Within r2SCAN, an O atom (bonded to 1 In and 2 Ga; 3.76 Å from the defect) at interstitial H (charge -1; as a hydroxyl; nearest metals Zn at 2.4 Å, Zn at 2.4 Å, Ga at 2.6 Å, In at 2.9 Å and In at 3.5 Å) in InGaZnO4 in a low-density amorphous state at 5.24 g/cm³ (remark: such values missed their lab check; a learned potential made the glass; it may ionize in a larger cell; metals trap two of the electrons, and in HSE06 such forms are almost never as stable as charge +1) is found to have a ¹⁷O quadrupole coupling C_Q (eQV_zz/h) of 4.96 MHz and a quadrupole asymmetry parameter η of 0.61.
Within HSE06 on r²SCAN geometries, an O atom (bonded to 3 In and 1 Zn; 3.12 Å from the defect) at an O vacancy holding one H (charge +1; as H on metal; the missing O was bonded to 3 In and 1 Zn; nearest metals Zn at 1.9 Å, In at 2.1 Å, In at 2.5 Å, In at 2.6 Å and Zn at 3.5 Å) in amorphous multicomponent oxide with In, Ga and Zn cations in a mole ratio of 2:1:1 (remark: such values missed their lab check; a learned potential made the glass) is found to have a ¹⁷O quadrupole coupling C_Q (eQV_zz/h) of 1.70 MHz.